First-principles data

Task: estimate the rev-vdW-DF2 result for CCCHCCHCC/Ru(10-15) (remark: this method missed its lab check).
Answer: formation energy relative to CH<sub>4</sub>(g) and H<sub>2</sub>(g) 7.21 eV

Q: What does LAK + Boltzmann transport with a constant mean free path give for GaY<sub>3</sub>C (space group Pm-3m, #221) (r2SCAN-optimized geometry) (remark: the same calculation in r2SCAN missed its lab check; its Fermi surface is small, so slight doping could change this greatly)?
A: The apparent Hall density at T = 295 K based on the magnitude of the average R<sub>H</sub> is 0.0375 ×10²² cm⁻³ and the μ<sub>Hall</sub>/ℓ (T = 295 K, MFP ℓ in nm) is 6.95 cm²/(V s).

Task: estimate the r2SCAN+rVV10 result for the reaction Si-N + H2 → Si-H + H-N of one molecule with one Si-N bond in hydrogenated amorphous silicon carbonitride (SiCN:H) with 39% H (modelled as Si36N22C28H54) (at one 1.75 Å bond picked for a low transition state, with the attacked Si bonded to 2 N and 2 C, and the leaving N to 1 H and 2 Si at angles of 108° and 115° to the bond) (remark: the glass is a bond-switching model; the highest of 2 saddles; the attacked bond doesn't fully break).
Answer: change in zero-point energy from the isolated gas molecule and empty glass to the transition state 0.12 eV

Q: What does r2SCAN+rVV10 give for the reaction O-H* + Zr(NEtMe)4 → O-Zr(NEtMe)3* + HNEtMe (first ligand exchange) on hydroxylated monoclinic ZrO2(001), with 7.5 bridging OH per nm² (1.07 nm² cell) (remark: not checked against measurements)?
A: The precursor-state adsorption energy before reaction (negative = bound) is -2.34 eV, the net reaction energy including product desorption, from separated reactants to separated products is -1.57 eV, the ΔE<sub>rxn</sub> from the separated reactants to the separated products, at the most favourable site found is -2.77 eV, the reaction energy to the adsorbed product state, referenced to the separated reactants, before desorption is -2.59 eV and the energy required to desorb the gaseous product is 1.02 eV.

Task: estimate the LAK on r2SCAN geometries result for an O atom (bonded to 1 In and 2 Ga; 2.67 Å from the defect) at an O vacancy holding one H (charge -1; as H on metal; the missing O was bonded to 2 In and 2 Ga; nearest metals In at 2.0 Å, In at 2.3 Å, Ga at 2.3 Å, Ga at 2.3 Å and In at 2.9 Å) in amorphous In-Ga-Zn-O (In:Ga:Zn = 3:2:1) (remark: such values missed their lab check; a learned potential made the glass; it may ionize in a larger cell; metals trap two of the electrons, and in HSE06 such forms are almost never as stable as charge +1; the sign means little, as η is near 1).
Answer: NQCC C_Q for ¹⁷O -4.81 MHz

Task: estimate the r2SCAN+SOC result for RhSc<sub>3</sub>C<sub>4</sub> (space group Immm, #71) (relaxed using the r2SCAN functional, a the shortest axis and c the longest) (remark: the lattice has imaginary phonons at 295 K in one or more functionals).
Answer: Sharvin conductance per unit area through the (001) plane 0.119 ×10¹⁵ S/m², Sharvin conductance per unit area through the (100) plane 0.489 ×10¹⁵ S/m², Sharvin conductance per unit area through the (010) plane 0.537 ×10¹⁵ S/m², Sharvin conductance per unit area through the (110) plane 0.496 ×10¹⁵ S/m², Sharvin conductance per unit area through the (101) plane 0.474 ×10¹⁵ S/m² and Sharvin conductance per unit area through the (011) plane 0.512 ×10¹⁵ S/m²

Task: estimate the HSE result for P at the O position (P<sub>O</sub>) in α-aluminium oxide (total magnetization (μB): 0 for q = +7, 1 for q = +6) (remark: it has rearranged away from the named sites; one charge is never the lowest (negative U); the same atoms are lower as another defect; an unsure charge correction; such values missed their lab check).
Answer: relaxation energy in charge state +7, from the equilibrium geometry of charge state +6 1.85 eV, Huang–Rhys factor S for relaxation in charge state +7 from the geometry of charge state +6 33, effective mode energy in charge state +7, one-dimensional +7/+6 configuration coordinate 49 meV, relaxation energy in charge state +6, from the equilibrium geometry of charge state +7 1.66 eV, Huang–Rhys factor S for relaxation in charge state +6 from the geometry of charge state +7 31 and effective mode energy in charge state +6, one-dimensional +7/+6 configuration coordinate 45 meV

Task: estimate the r2SCAN ΔSCF on r2SCAN+rVV10 geometries result for a surface Si atom (bonded to 3 O, and to O of the adsorbate; 1.0 Å below the adsorbate-free surface's top heavy atom) beside reacted atomic O (turned into HO2 (with OH from the slab, on Si)) on (0001) face of low quartz (α-SiO<sub>2</sub>), terminated by geminal silanols at 9.7 per nm² (adsorbed at an areal density of 0.70/nm²) (remark: its lab check passed, but had no case like this; other products may be lower).
Answer: silicon 2p3/2 ionisation energy referred to the adsorbate-free surface's vacuum level after calibration against a single measured line 108.63 eV, Si 2p3/2 CLS relative to the substrate component -0.06 eV, Si 2p3/2 BE shift from the substrate line (initial-state part only) -0.18 eV and final-state component of the Si 2p3/2 CLS (referenced to the substrate line) 0.12 eV

Task: estimate the ωB97M-V without VV10//ωB97X-D3(BJ) result for gaseous Mn(CO)5 (name: pentacarbonylmanganese) (remark: not checked against measurements).
Answer: mean static electronic polarizability ⟨α⟩ 16.1 Å³

Task: estimate the r2SCAN-D4//ωB97X-D3(BJ) result for the gas-phase dissociative electron attachment e⁻ + IrCp → Ir⁻ + Cp (remark: not checked against measurements).
Answer: 0 K thermochemical threshold energy 1.45 eV

Task: estimate the HSE06 (relaxed in HSE06) + transition-state theory with r2SCAN prefactors result for H interstitial in amorphous In<sub>2</sub>O<sub>3</sub> (sample #4, 180 atoms) (remark: a learned potential made the glass; the activation energy is too high, to judge by measurements).
Answer: activation energy of the defect's diffusivity at charge +1, 100 to 400 °C 1.26 eV and base-10 logarithm of the diffusivity prefactor D<sub>0</sub> in cm²/s in the +1 charge state, 100–400 °C -1.1

Task: estimate the RPBE result for Mn at the Σ19 (116)[1-10] symmetric tilt grain boundary in bcc Mo (1 solute atom per 0.61 nm²) (remark: the same calculation in r2SCAN missed its lab check).
Answer: impurity segregation energy from substitutional solution in bulk molybdenum, energetically most favourable site (negative if bound) -1.04 eV

Q: What does LAK on r2SCAN geometries give for a Ga atom (bonded to 4 O; 2.92 Å from the defect) at interstitial H (charge -1; as a hydroxyl; nearest metals Ga at 2.5 Å, Ga at 2.5 Å, Ga at 2.8 Å, Ga at 2.9 Å and In at 3.0 Å) in InGaZnO<sub>4</sub> in the amorphous phase (remark: such values missed their lab check; a learned potential made the glass; metals trap two of the electrons, and in HSE06 such forms are almost never as stable as charge +1; includes a lasting rearrangement of the glass; the sign means little, as η is near 1)?
A: The ⁷¹Ga quadrupolar coupling constant C_Q is 13.2 MHz.

Q: What does r2SCAN+rVV10 give for the reaction La-O + NH3 → La-NH2 + H-O of one molecule with one La-O bond in LaAlO<sub>3</sub> glass (at one 2.79 Å bond picked for a low transition state, with the attacked La bonded to 6 O, and the leaving O to 4 La at angles of 87°, 127° and 130° to the bond, in the product) (remark: a learned potential made the glass; other bonds change too; the attacked bond doesn't fully break)?
A: The q<sub>Bader</sub>(attacked La) is 2.12 e, the Bader charge on the leaving O atom is -1.39 e, the net Bader charge on the reacting molecule's N is -1.60 e and the transferred-H Bader charge is 0.62 e.

Task: estimate the B2GP-PLYP-D3(BJ)//ωB97X-D3(BJ) result for the gas-phase dissociative electron attachment e⁻ + MoO2Cl(NMe2) → MoOCl(NMe2)⁻ + O (remark: not checked against measurements).
Answer: 0 K thermochemical threshold energy 5.57 eV

Task: estimate the HSE result for nitrogen vacancy near the Si<sub>4</sub>O<sub>5</sub>N<sub>2</sub>/Si(001) interface (0.4 Å from interface 1 in a-Si<sub>4</sub>O<sub>5</sub>N<sub>2</sub>, coordinated by 3 Si) (remark: one site in one model; one charge is only metastable; this method missed its lab check; includes rebonding).
Answer: offset ΔQ of the potential energy minima in the configuration coordinate diagram, 0/-1 12.1 amu^½ Å

Q: What does dielectric-dependent range-separated hybrid r2SCAN give for Sb_S point defect in suspended monolayer 1T-SnS<sub>2</sub> (remark: a further charge may be stable)?
A: The upper end of the range of stable charges is 2 e and the smallest stable q (signed) is -1 e.

Task: estimate the r2SCAN on r2SCAN+rVV10 geometries result for an unsupported 8-cation-layer HfO<sub>2</sub> (110) slab cleaved from the cubic Fm-3m phase (clean slab) (remark: not checked against measurements; the film left that phase as it relaxed, and what it became depends on the search).
Answer: slab energy in excess of the bulk crystal divided by the total area of both surfaces 1.342 J/m², energy difference E − E<sub>m</sub> (m: bulk monoclinic P21/c phase) 609.3 meV per cation and abs(E<sub>vac</sub>(top face) − E<sub>vac</sub>(bottom face)) 0.00 eV

Task: estimate the rev-vdW-DF2 result for CF<sub>2</sub>C(O)CCO/Cu(111) (remark: this method missed its lab check).
Answer: ΔE<sub>f</sub> [H<sub>2</sub>O(g)/CH<sub>4</sub>(g)/HF(g)/H<sub>2</sub>(g) reference] 8.69 eV

Q: What does HSE06 on r2SCAN geometries give for an O atom (bonded to 2 In and 2 Zn; 3.26 Å from the defect) at an O vacancy holding one H (charge +1; as H on metal; the missing O was bonded to 1 In and 3 Zn; nearest metals Zn at 1.7 Å, Zn at 1.9 Å, In at 2.2 Å, Zn at 2.5 Å and Ga at 3.6 Å) in amorphous In-Ga-Zn-O (In:Ga:Zn = 1:1:4) (remark: such values missed their lab check; a learned potential made the glass; the sign means little, as η is near 1)?
A: The NQCC C_Q for ¹⁷O is -1.92 MHz.

Task: estimate the r2SCAN-D4//ωB97X-D3(BJ) result for the gas-phase dissociative ionization e⁻ + RhMe(CO)4 → RhMe(CO)3 + CO⁺ + 2 e⁻ (remark: not checked against measurements).
Answer: 0 K thermochemical threshold energy 14.65 eV

Task: estimate the GGA-PBEsol result for the band of the wag of CH2 bonded to C and Si (mixed with the rock of CH3 bonded to C; one mode per cell) at the reacting site after the step Si-H* + Si(nPr)(OMe)3 → Si-Si(nPr)(OMe)2* + MeOH on H/Si(100)-(2×1) at 1 ML coverage (one H on each dimerized Si) (slab model with a cell area of 1.2 nm²) (remark: the product may have lower forms).
Answer: harmonic vibrational frequency 1158 cm-1

Q: What does r2SCAN-D4//ωB97X-D3(BJ) give for the gas-phase ligand exchange SiHCl3 + Al(CH3)3 → SiHCl2CH3 + Al(CH3)2Cl (remark: not checked against measurements)?
A: The singlet TS enthalpy relative to isolated reactants (T = 298 K) is 53.4 kJ/mol.

Q: What does ωB97M-V//ωB97X-D3(BJ) give for gaseous Al(nBu)Cl2 (name: butyldichloroaluminium)?
A: The C 2p component of the MO emptied upon vertical ionization is 57 %, the Cl 3p component of the MO emptied upon vertical ionization is 20 %, the H 1s component of the MO emptied upon vertical ionization is 13 %, the Al 3s component of the MO emptied upon vertical ionization is 4 % and the RMS radius of the vertically ionized orbital is 2.0 Å.